Calculated properties

Compound, System, Functional, Remark, Surface-normal component of the infrared intensity per cell [km/mol]
amorphous SiO2 with 4.1 Si-CH3 per nm², "band of the rock of CH3 bonded to Si (mixed with the motion of the slab's own bonds; the higher in wavenumber of 2 such; 10 modes per cell), cell covering 1.5 square nanometres", DFT (PBEsol), "not checked against measurements; one small patch, and a learned potential made the glass; less sure, as it couples to atoms that were held", 150